{"formula": "amorphous gallium-zinc oxide (5:1 Ga:Zn)", "case": "O atom (of a hydroxyl; neighbours Ga at 1.94 Å (which has 3 O), Ga at 2.03 Å (6 O), Zn at 2.10 Å (5 O); H at 1.019 Å; 1.02 Å from the defect) at interstitial H (charge -1; as a hydroxyl; nearest metals Zn at 2.5 Å, Ga at 2.5 Å, Ga at 2.6 Å, Ga at 2.6 Å and Ga at 2.8 Å)", "xc": "r2SCAN", "remark": "such values missed their lab check; a learned potential made the glass; metals trap two of the electrons", "quadrupole coupling C_Q of ¹⁷O [MHz]": 4.29, "field-gradient asymmetry η": 0.56}
{"formula": "amorphous oxide with a metal composition of In:Ga:Zn = 1:3:6", "case": "O atom (bonded to 1 Ga and 3 Zn; 3.22 Å from the defect) at an O vacancy with one H 2.3 Å away (charge -1; as H on metal; the missing O was bonded to 1 Ga and 3 Zn; the metals nearest to the vacant site are Ga at 1.5 Å, Zn at 1.7 Å, Zn at 1.7 Å, Zn at 2.6 Å and In at 3.4 Å)", "xc": "HSE06 on r²SCAN geometries", "remark": "such values missed their lab check; a learned potential made the glass; metals trap two of the electrons, and in HSE06 such forms are almost never as stable as charge +1", "quadrupole coupling C_Q of ¹⁷O [MHz]": -2.18}
{"formula": "amorphous indium-zinc oxide (5:1 In:Zn)", "case": "O atom (bonded to 4 In; 3.18 Å from the defect) at an O vacancy holding one H (charge +1; as H on metal; the missing O was bonded to 3 In; nearest metals In at 1.9 Å, In at 2.0 Å, In at 2.1 Å, In at 3.6 Å and In at 3.7 Å)", "xc": "r2SCAN", "remark": "such values missed their lab check; a learned potential made the glass; the sign means little, as η is near 1", "quadrupole coupling C_Q of ¹⁷O [MHz]": 1.92, "field-gradient asymmetry η": 0.97}
{"formula": "amorphous indium-zinc oxide (1:2 In:Zn)", "case": "O atom (bonded to 2 In and 2 Zn; 3.31 Å from the defect) at an O vacancy (charge +2; the missing O was bonded to 3 Zn; nearest metals Zn at 2.1 Å, Zn at 2.2 Å, Zn at 2.8 Å, Zn at 2.8 Å and Zn at 3.2 Å)", "xc": "r2SCAN", "remark": "such values missed their lab check; a learned potential made the glass", "quadrupole coupling C_Q of ¹⁷O [MHz]": -2.04, "field-gradient asymmetry η": 0.63}
{"formula": "amorphous oxide with a metal composition of In:Ga:Zn = 4:1:1", "case": "O atom (bonded to 2 In, 1 Ga and 1 Zn; 3.67 Å from the defect) at an O vacancy (charge 0; the missing O was bonded to 2 In and 1 Ga; nearest metals Ga at 1.6 Å, In at 1.8 Å, In at 2.5 Å, In at 3.3 Å and In at 3.5 Å)", "xc": "r2SCAN", "remark": "such values missed their lab check; a learned potential made the glass", "quadrupole coupling C_Q of ¹⁷O [MHz]": -2.01, "field-gradient asymmetry η": 0.71}
{"formula": "amorphous Ga2O3", "case": "O atom (bonded to 3 Ga; 2.69 Å from the defect) at an O vacancy holding one H (charge +1; as H on metal; the missing O was bonded to 3 Ga; nearest metals Ga at 1.8 Å, Ga at 2.1 Å, Ga at 2.4 Å, Ga at 3.2 Å and Ga at 3.5 Å)", "xc": "HSE06 on r²SCAN geometries", "remark": "such values missed their lab check; a learned potential made the glass", "quadrupole coupling C_Q of ¹⁷O [MHz]": 5.12}
{"formula": "amorphous oxide with a metal composition of In:Ga:Zn = 3:2:1", "case": "O atom (bonded to 2 In and 1 Ga; to 2 In and 2 Ga without the defect; 3.36 Å from the defect) at an O vacancy holding two H (charge +2; as one H on metal and a hydroxyl; the missing O was bonded to 1 In, 1 Ga and 1 Zn; nearest metals Zn at 1.9 Å, Ga at 1.9 Å, In at 2.3 Å, Ga at 3.3 Å and In at 3.7 Å)", "xc": "LAK on r²SCAN geometries", "remark": "such values missed their lab check; a learned potential made the glass", "quadrupole coupling C_Q of ¹⁷O [MHz]": 4.33}
{"formula": "amorphous indium-zinc oxide (1:5 In:Zn)", "case": "O atom (bonded to 4 Zn; 3.05 Å from the defect) at an O vacancy (charge +2; the missing O was bonded to 4 Zn; nearest metals Zn at 2.2 Å, Zn at 2.2 Å, Zn at 2.3 Å, Zn at 2.6 Å and In at 2.9 Å)", "xc": "r2SCAN", "remark": "such values missed their lab check; a learned potential made the glass", "quadrupole coupling C_Q of ¹⁷O [MHz]": 4.31, "field-gradient asymmetry η": 0.21}
{"formula": "amorphous oxide with a metal composition of In:Ga:Zn = 2:3:1", "case": "O atom (bonded to 3 In and 1 Zn; 2.68 Å from the defect) at interstitial H (charge -1; as H on metal; nearest metals In at 1.8 Å, Ga at 1.9 Å, In at 2.5 Å, Zn at 2.6 Å and In at 3.2 Å)", "xc": "r2SCAN", "remark": "such values missed their lab check; a learned potential made the glass; usually not the lowest form at this charge", "quadrupole coupling C_Q of ¹⁷O [MHz]": -1.99, "field-gradient asymmetry η": 0.62}
{"formula": "amorphous indium-zinc oxide (2:1 In:Zn)", "case": "O atom (bonded to 1 In and 3 Zn; to 2 In and 2 Zn without the defect; 3.66 Å from the defect) at an O vacancy holding one H (charge -1; as H on metal; the missing O was bonded to 3 In; nearest metals In at 1.7 Å, In at 2.3 Å, In at 2.5 Å, In at 3.0 Å and In at 3.0 Å)", "xc": "LAK on r²SCAN geometries", "remark": "such values missed their lab check; a learned potential made the glass; the structure isn't a minimum in HSE06; it may ionize in a larger cell; metals trap two of the electrons, and in HSE06 such forms are almost never as stable as charge +1", "quadrupole coupling C_Q of ¹⁷O [MHz]": 3.71}
{"formula": "amorphous gallium-zinc oxide (1:2 Ga:Zn)", "case": "O atom (bonded to 1 Ga and 2 Zn; to 1 Ga and 3 Zn without the defect; 2.66 Å from the defect) at an O vacancy (charge +2; the missing O was bonded to 4 Zn; nearest metals Zn at 2.4 Å, Zn at 2.5 Å, Zn at 2.7 Å, Zn at 2.8 Å and Zn at 3.2 Å)", "xc": "r2SCAN", "remark": "such values missed their lab check; a learned potential made the glass", "quadrupole coupling C_Q of ¹⁷O [MHz]": 5.54, "field-gradient asymmetry η": 0.75}
{"formula": "amorphous oxide with a metal composition of In:Ga:Zn = 1:1:2", "case": "O atom (bonded to 2 In and 2 Zn at 1.95 to 2.45 Å), defect-free quenched configuration #7", "xc": "r2SCAN", "remark": "such values missed their lab check; a learned potential made the glass", "quadrupole coupling C_Q of ¹⁷O [MHz]": -2.55, "field-gradient asymmetry η": 0.78}
{"formula": "amorphous oxide with a metal composition of In:Ga:Zn = 5:1:6", "case": "O atom (bonded to 1 In and 3 Zn at 1.94 to 2.14 Å), defect-free quenched configuration #6", "xc": "HSE06 on r²SCAN geometries", "remark": "such values missed their lab check; a learned potential made the glass; the sign means little, as η is near 1", "quadrupole coupling C_Q of ¹⁷O [MHz]": 1.33}
{"formula": "amorphous In-Ga-Zn oxide (In:Ga:Zn = 1:2:1)", "case": "O atom (bonded to 1 In and 2 Ga at 1.82 to 2.20 Å), defect-free, quenched sample 7", "xc": "HSE06 on r²SCAN geometries", "remark": "such values missed their lab check; a learned potential made the glass", "quadrupole coupling C_Q of ¹⁷O [MHz]": 5.85}
{"formula": "amorphous gallium-zinc oxide (1:1 Ga:Zn)", "case": "O atom (bonded to 3 Ga; 3.01 Å from the defect) at interstitial H (charge -1; as a hydroxyl; nearest metals Zn at 2.6 Å, Ga at 2.6 Å, Zn at 2.7 Å, Zn at 2.8 Å and Ga at 2.9 Å)", "xc": "HSE06 on r²SCAN geometries", "remark": "such values missed their lab check; a learned potential made the glass; metals trap two of the electrons", "quadrupole coupling C_Q of ¹⁷O [MHz]": 5.66}
{"formula": "amorphous oxide with a metal composition of In:Ga:Zn = 2:1:3", "case": "O atom (bonded to 2 Ga and 1 Zn at 1.86 to 1.93 Å), defect-free quenched configuration #4", "xc": "HSE06 on r²SCAN geometries", "remark": "such values missed their lab check; a learned potential made the glass", "quadrupole coupling C_Q of ¹⁷O [MHz]": 5.88}
{"formula": "amorphous gallium-zinc oxide (1:5 Ga:Zn)", "case": "O atom (bonded to 4 Zn; 2.94 Å from the defect) at an O vacancy holding one H (charge +1; as H on metal; the missing O was bonded to 5 Zn; nearest metals Zn at 1.9 Å, Zn at 2.3 Å, Zn at 2.3 Å, Zn at 2.4 Å and Zn at 2.7 Å)", "xc": "LAK on r²SCAN geometries", "remark": "such values missed their lab check; a learned potential made the glass", "quadrupole coupling C_Q of ¹⁷O [MHz]": -0.55}
{"formula": "amorphous indium-gallium oxide (1:1 In:Ga)", "case": "O atom (bonded to 1 In and 2 Ga at 1.85 to 2.09 Å), defect-free quenched configuration #7", "xc": "r2SCAN", "remark": "such values missed their lab check; a learned potential made the glass", "quadrupole coupling C_Q of ¹⁷O [MHz]": 5.69, "field-gradient asymmetry η": 0.56}
{"formula": "amorphous oxide with a metal composition of In:Ga:Zn = 3:1:2", "case": "O atom (bonded to 1 In and 3 Zn; 3.94 Å from the defect) at an O vacancy holding two H (charge +2; as one H on metal and a hydroxyl; the missing O was bonded to 4 In; nearest metals In at 2.1 Å, In at 2.3 Å, In at 2.3 Å, In at 2.6 Å and Ga at 3.5 Å)", "xc": "HSE06 on r²SCAN geometries", "remark": "such values missed their lab check; a learned potential made the glass", "quadrupole coupling C_Q of ¹⁷O [MHz]": 1.03}
{"formula": "amorphous oxide with a metal composition of In:Ga:Zn = 1:4:1", "case": "O atom (bonded to 1 In and 2 Ga; 2.45 Å from the defect) at an O vacancy (charge +2; the missing O was bonded to 2 In and 1 Ga; nearest metals In at 2.3 Å, Ga at 2.7 Å, In at 2.8 Å, Ga at 3.1 Å and Ga at 3.3 Å)", "xc": "HSE06 on r²SCAN geometries", "remark": "such values missed their lab check; a learned potential made the glass", "quadrupole coupling C_Q of ¹⁷O [MHz]": 6.35}
{"formula": "amorphous oxide with a metal composition of In:Ga:Zn = 3:1:1", "case": "O atom (bonded to 3 In; 3.10 Å from the defect) at an O vacancy (charge +2; the missing O was bonded to 2 In and 2 Zn; nearest metals Zn at 2.2 Å, In at 2.5 Å, Zn at 2.6 Å, In at 2.7 Å and Zn at 3.6 Å)", "xc": "r2SCAN", "remark": "such values missed their lab check; a learned potential made the glass", "quadrupole coupling C_Q of ¹⁷O [MHz]": 5.46, "field-gradient asymmetry η": 0.51}
{"formula": "amorphous In-Ga-Zn oxide (In:Ga:Zn = 1:3:2)", "case": "O atom (bonded to 2 Ga and 2 Zn; 3.53 Å from the defect) at interstitial H (charge -1; as a hydroxyl; nearest metals Ga at 2.4 Å, Zn at 2.5 Å, In at 2.6 Å, Zn at 2.8 Å and Zn at 2.8 Å)", "xc": "HSE06 on r²SCAN geometries", "remark": "such values missed their lab check; a learned potential made the glass; metals trap two of the electrons, and in HSE06 such forms are almost never as stable as charge +1", "quadrupole coupling C_Q of ¹⁷O [MHz]": 2.94}
{"formula": "amorphous indium-gallium oxide (1:5 In:Ga)", "case": "O atom (bonded to 1 In and 2 Ga at 1.83 to 2.30 Å), defect-free quenched configuration #8", "xc": "r2SCAN", "remark": "such values missed their lab check; a learned potential made the glass", "quadrupole coupling C_Q of ¹⁷O [MHz]": 6.42, "field-gradient asymmetry η": 0.45}
{"formula": "amorphous In-Zn oxide (In:Zn = 1:1)", "case": "O atom (bonded to 4 In at 2.09 to 2.33 Å), defect-free, quenched sample 5", "xc": "r2SCAN", "remark": "such values missed their lab check; a learned potential made the glass", "quadrupole coupling C_Q of ¹⁷O [MHz]": -3.35, "field-gradient asymmetry η": 0.07}